Calculated properties

* ZrC (space group Fm3̄m, #225), Sn diffusion by exchange with a vacancy, at a Zr lattice site with a paired Zr vacancy, rich limits bounded by the pure elements or by spontaneously forming vacancies, no competing compounds included: optB86b-vdW on r2SCAN geometries (remark: the same calculation in r2SCAN missed its lab check; a lower path may be missing; diffusion in real samples may be far faster) diffusion activation energy at the equilibrium vacancy concentration under Zr-rich conditions 10.66 eV, diffusion activation energy at the equilibrium vacancy concentration under C-rich conditions 9.48 eV
* 4H-SiC (space group P6₃mc, #186), S on the C site next to Ge on the Si site, hexagonal-site C plus hexagonal-site Si, spin moment 0 μB at q = +2, 1 μB at q = +1: r2SCAN (remark: the pair isn't bound at some charges; from an extrapolated curve; such values missed their lab check) Franck–Condon relaxation energy in charge state +1 after a vertical transition from charge state +2 0.29 eV, electron–phonon coupling strength (Huang–Rhys factor) in charge state +1, from the geometry of charge state +2 5.8
* the aqueous cleavage of the Si-F bond of Si(SiH3)3-F (a cluster model of silicon after a halogen's etch) by water, 2 further explicit waters, in pure water, associative path: DLPNO-CCSD(T)/CBS//B3LYP-D4 plus ωB97M-V/SMD solvation (remark: this method missed its lab check; the change with temperature is unreliable) log10 of the reaction rate per bond in 1/s from the Eyring equation for pure water at 80 °C -3.5, log10 of the reaction rate per bond in 1/s from the Eyring equation for pure water at 160 °C -2.2
* gas-phase conversion of TaCl₃I₂ to TaCl₂I₃ via protonolysis by HI with release of HCl: ωB97M-V//ωB97X-D3(BJ) Eckart tunneling coefficient of the highest-lying transition state at 100 °C 1.3, Eckart tunneling coefficient of the highest-lying transition state at 200 °C 1.2, Eckart tunneling coefficient of the highest-lying transition state at 300 °C 1.1, Eckart tunneling coefficient of the highest-lying transition state at 400 °C 1.1
* gas-phase ligand exchange Ti(N(CH3)2)2Cl2 + BH3 → TiH(N(CH3)2)Cl2 + BH2N(CH3)2: r2SCAN-D4//ωB97X-D3(BJ) (remark: not checked against measurements) ΔH_r(T = 298 K) -33.5 kJ mol⁻¹
* diffusion of the O interstitial or interstitialcy along the Σ5 (210)[001] symmetric tilt grain boundary in rock-salt TiN: PBEsol (remark: not checked against measurements) ΔE_seg (reference: same defect in bulk TiN, negative = segregation favored) -5.22 eV
* silicon (100) (clean p(2×2) buckled-dimer starting surface, added fluorine coverage 16.9 nm⁻²), one impact of a neutral 25 eV Ar atom, normally incident, aim offset 0.1 Å from the highest Si atom, line passing F (0.7 Å above the top) at 1.43 Å and F (0.7 Å above the top) at 1.53 Å, slab 0 K, depth origin at the host's highest atom, increasing downward, negative above: r2SCAN molecular dynamics (remark: one trajectory, not a mean) projectile depth d(t = 81.4 fs) -2.19 Å, projectile depth d(t = 111.3 fs) -2.79 Å
* HF(ads) → F(ads) + H(ads) on Ru(0001) with 11.8 F atoms per nm² preadsorbed, A = 1.02 nm²: harmonic transition-state theory on rev-vdW-DF2 (remark: this method missed its lab check on clean surfaces' barriers; an adsorbed state may be short-lived) log10 k_f(200 °C) in s⁻¹ -4.0, log10 k_f(300 °C) in s⁻¹ -0.9, log10 k_f(400 °C) in s⁻¹ 1.2
* InGaZnO₄ (amorphous, low density, 4.75 g/cm³), O atom (bonded to 2 In, 1 Ga and 1 Zn; 2.75 Å from the defect) at an O vacancy holding two H (charge 0; as two H on metals; the missing O was bonded to 1 In and 3 Zn; nearest metals Zn at 1.8 Å, In at 1.9 Å, Zn at 2.0 Å, Zn at 3.2 Å and Zn at 3.2 Å): r2SCAN (remark: such values missed their lab check; a learned potential made the glass; includes a lasting rearrangement of the glass) C_Q(¹⁷O) 3.42 MHz, EFG tensor asymmetry 0.28
* PtAl₂ (space group Fm3̄m, #225), Br bound to the Pt vacancy, Br in 8-fold Al coordination: r2SCAN shortest bromine-aluminum distance 2.91 Å, off-center displacement of Br from the vacancy at the nearest ideal Pt site 0.00 Å
* bare monoclinic HfO2(001), O atom (bonded to C, and to Hf of the surface) of intact adsorbed CO, coverage 0.95 per nm²: r2SCAN on r2SCAN+rVV10 geometries (remark: the surface is metastable, as it has a lower form; a bond of the surface opens) Bader charge on O in the ground state -1.27 e, Bader charge of O with the core hole (hole charge included) -0.73 e, gain in QTAIM electron population of the adsorbate due to the core hole (exaggerates the charge transfer) 0.44
* AbC/CbA-stacked SnSSe over PtSe₂ (S, Sn and Se planes from the bottom up), atomic planes listed from the bottom, A/B/C for anions, layers strained to share one in-plane unit cell: optB86b-vdW (remark: not checked against measurements; rough, as the gap is nearly or fully closed) potential step ΔV (upper minus lower vacuum) 329.2 mV
* tetragonal SrTiO₃, Cu on the Ti site, total magnetization (μB): 0 for q = +1, 1 for q = 0: HISS (remark: a lower electronic state was found; depends on the cell's size; may include a distortion of the host itself; such values missed their lab check) vertical emission energy for radiative electron capture at charge state +1 1.68 eV, vertical valence-band-to-defect transition energy, initial charge +1 2.37 eV
* AlN, Zr on the Al site next to S on the N site, charge +1, spin 1/2, about Cs symmetry, nucleus: Al with 3 N at 1.85 to 1.86 Å and 1 S at 2.20 Å, 3.83 Å from the atom with the most spin: r2SCAN on HSE06 geometries (remark: the isotropic part lacks core polarization) isotropic ²⁷Al HFCC 36.1 MHz, b(²⁷Al) = (A_∥ − A_iso)/2 3.01 MHz
* C (space group Fd-3m), Al on C's site next to interstitial H, net spin 0 μB at charge 0 and 1 μB at charge -1: DD-r2SCAN (remark: the pair isn't bound at some charges) offset ΔQ of the potential energy curve minima for charge states 0 and -1 2.71 amu^½ Å, maximum displacement of any atom between the q = 0 and q = -1 geometries 1.09 Å
* a single Ti adatom at a B step (with a triangular microfacet) of Ag(111): transition-state theory on PBEsol with r2SCAN+rVV10's prefactor (remark: the same calculation in r2SCAN+rVV10 missed its lab check on barriers; the adatom is metastable, as it's lower once it enters or rearranges the surface; only a scale, as the barrier is under 3 kT) adatom jump rate per path on the terrace at 25 °C 9e+11 s⁻¹, adatom jump rate per path on the terrace at 100 °C 1e+12 s⁻¹, adatom jump rate per path on the terrace at 250 °C 1.2e+12 s⁻¹, adatom jump rate per path on the terrace at 400 °C 1.3e+12 s⁻¹
* the product complex of the gas-phase ligand exchange NbHCl4 + AlH3 → NbH2Cl3 + AlH2Cl, singlet: ωB97X-D3(BJ) Nb–Cl distance (bond broken in the reaction) 4.20 Å, Mayer bond index of the Nb-Cl bond that the reaction cleaves 0.00, Al–H distance (bond broken in the reaction) 1.70 Å, Mayer bond index of the Al-H bond that the reaction cleaves 0.42, niobium–hydrogen distance for the bond that the reaction forms 1.85 Å, MBO(Nb–H) for the bond formed during the reaction 0.51
* third transition state (TS3) in the mechanism by which H₂SO₄ breaks the Zr–O bond of Zr(OH)₃-OZr(OH)₃ (a cluster representing ZrO₂) in water, 3 further explicit waters, etchant at 1 mol/L, its parts already together, a path on which the metal first binds the new group; at this point: H transfer: B3LYP-D4/C-PCM Zr–O(leaving group) distance 2.362 Å, unsigned wavenumber of the imaginary mode 614 cm⁻¹
* gaseous BCl3(PMe3), name: trichloro(trimethylphosphine)boron: CCSD(T)//ωB97X-D3(BJ) (remark: not checked against measurements; the ion is at best metastable) VDE (fragmented anion, loosely held together) 1.92 eV
* (100)-cut slab of B1-MgO (Fm-3m) with 7 cationic layers and vacuum on both sides, dopants in the middle layers: 1 Ba for Mg in a bare 3×3 cell of 79 Å²: one-shot HSE06 on r2SCAN+rVV10 orbitals and geometries (remark: not checked against measurements) solution energy (taking up rock-salt BaO and giving off rock-salt MgO) 5.483 eV per Ba
* CoSi2 (space group Fm-3m), randomly placed Al atoms on Si sites, 2.9 per 100 lattice sites, or 4% of the Si sites, atoms at rest, averaged over directions: r2SCAN + Kubo-Greenwood on PBEsol geometries (remark: the extrapolation to zero broadening is over 20% unsure) ρ_0 3.7 uOhm cm, specific residual resistivity of the defects ρ_0/c 1.3 μΩ cm per % of sites
* single adatom of Zn at a step of type A (square microfacet) on Au(111): transition-state theory on RPBE with r2SCAN+rVV10's prefactor (remark: the same calculation in r2SCAN+rVV10 missed its lab check on barriers; the prefactor is assumed, and may be tenfold off; only a scale, as the barrier is under 3 kT) exchange-mediated step-descent rate per path, 25 °C 1.9e+11 s⁻¹, exchange-mediated step-descent rate per path, 100 °C 3e+11 s⁻¹, exchange-mediated step-descent rate per path, 250 °C 5.1e+11 s⁻¹, exchange-mediated step-descent rate per path, 400 °C 6.8e+11 s⁻¹
* amorphous indium gallium zinc oxide with an atomic ratio of In:Ga:Zn = 1:3:2, Zn atom (bonded to 4 O; to 5 O without the defect; 4.00 Å from the defect) at an O vacancy holding two H (charge 0; as two H on metals; the missing O was bonded to 1 Ga and 3 Zn; nearest metals Zn at 1.7 Å, Zn at 2.0 Å, Ga at 2.3 Å, Zn at 2.9 Å and Ga at 3.2 Å): r2SCAN (remark: such values missed their lab check; a learned potential made the glass) ⁶⁷Zn quadrupole coupling C_Q (eQV_zz/h) 25.5 MHz, EFG tensor asymmetry 0.76
* wurtzite BeO (space group P6₃mc, #186), B on the Be site, C1-symmetric defect with net charge -3: RPBE at r2SCAN's lattice B–O bond length at the defect 1.414 Å
* Ga-Zn-O in the amorphous phase (Ga:Zn at. ratio 1:1), Ga atom (bonded to 4 O; 3.31 Å from the defect) at an O vacancy (charge 0; the missing O was bonded to 2 Ga and 1 Zn; nearest metals Ga at 1.4 Å, Zn at 1.9 Å, Ga at 2.0 Å, Ga at 3.3 Å and Ga at 3.4 Å): r2SCAN (remark: such values missed their lab check; a learned potential made the glass) ⁷¹Ga quadrupolar coupling constant C_Q 18.9 MHz, EFG tensor asymmetry 0.13
* *SiH₄ + *F → *SiH₃ + *HF on tetragonal MoSi₂(112), Si-terminated, with 9.7 F/nm² preadsorbed, A = 1.24 nm²: harmonic transition-state theory on r2SCAN+rVV10//rev-vdW-DF2 (remark: the same calculation in rev-vdW-DF2 missed its lab check on clean surfaces' barriers; the surface itself rearranges; the layer rearranges into a higher form than its reference, and a lower one may exist; may include a further rebuilding of the surface) log10 of the site-normalized forward rate constant in s⁻¹ at unit coverages, 200 °C -12.9, log10 of the site-normalized forward rate constant in s⁻¹ at unit coverages, 300 °C -8.6, log10 of the site-normalized forward rate constant in s⁻¹ at unit coverages, 400 °C -5.5, log10 of the reverse rate coefficient in s⁻¹ per surface site at 300 °C, for unit coverages of the reacting species -1.5
* GaAlSb₂ (space group P4̄m2, #115), Gd on the Ga site, ordered alloy, chemical potentials referenced to the elemental phases: HSE06 (remark: the guest's 4f shell is frozen; not checked against measurements) formation energy with the Fermi level at midgap -0.04 eV, favoured charge state with the Fermi energy at the middle of the band gap 0.00 e, ΔE_f(q = 0) with the Fermi energy at the VBM -0.04 eV
* α-Al₂O₃ (space group R3̄c, #167), Si on the Al site next to Mg on the Al site, charge -1, spin 1/2, about C1 symmetry, nucleus: Mg with 6 O at 1.94 to 2.09 Å, part of the defect, 3.11 Å from the atom with the most spin: HSE06 (remark: this charge is never the stable one; the isotropic part lacks core polarization) isotropic HFCC of magnesium-25 -0.27 MHz, axial component b of the ²⁵Mg hyperfine tensor (A_∥ = A_iso + 2b) -0.09 MHz
* IrO₂ (space group P4₂/mnm, #136), rutile type, tensile loading in the [110] direction, transverse and shear stresses relaxed: r2SCAN (remark: past the first instability in r2SCAN) d(Ir–O) of the most stretched bond at tensile strain ε = 15% 2.266 Å, d(Ir–O) of the most stretched bond at tensile strain ε = 16.3% 2.306 Å, d(Ir–O) of the most stretched bond at tensile strain ε = 17.5% 2.345 Å, d(Ir–O) of the most stretched bond at tensile strain ε = 18.8% 2.393 Å, d(Ir–O) of the most stretched bond at tensile strain ε = 20% 2.447 Å
* gaseous Si2Cl6, name: hexachlorodisilane (HCDS): binary-encounter-Bethe (BEB) theory on G0W0 levels//ωB97X-D3(BJ) (remark: not checked against measurements) total electron-impact ionization cross section at 100 eV 23.9 Å², total electron-impact ionization cross section at 200 eV 18.3 Å², total electron-impact ionization cross section at 500 eV 10.4 Å², total electron-impact ionization cross section at 1000 eV 6.21 Å²
* Pd3Si-terminated Fe2P-type Pd2Si(0001) / 7 atomic planes of Ta-terminated rock-salt TaN(111) / Pd3Si-terminated Fe2P-type Pd2Si(0001) junction, bottom layer first, near-coincidence cell with 1, 4 and 1 surface unit cells, strain no more than 2.7%, twist angles between neighbouring crystals' close-packed directions θ_1 = 9°, θ_2 = 9°, parallel lead orientations (no twin): PBEsol + Landauer transport (remark: the same calculation in r2SCAN missed its lab check on sharp joins of pure metals; an idealized interface; a layer is distorted or partly rebuilt; may not be converged; a lower structure may exist) ASR (area-specific resistance) 4.88 fΩ m², mean electron reflection probability 70.1 %, Landauer–Büttiker conductance per unit area 0.1436 ×10¹⁵ S/m²
* second transition state in the aqueous cleavage of the Ge-Ge bond of GeH2-Ge on an edge of a ten-atom cage cut from germanium and capped with H, as on a (100) face (a cluster model of germanium) by water, 3 further explicit waters, in pure water, direct path with no adduct; at this point: H transfer: ωB97M-V/SMD//B3LYP-D4 partial charge on the central Ge from IAO population analysis 0.68 e, IAO charge on the leaving Ge -0.37 e